1. the gas-phase dissociation Si(OH) → Si + OH: PBE0-D3(BJ)//ωB97X-D3(BJ) (remark: not checked against measurements) bond dissociation energy at 0 K 4.95 eV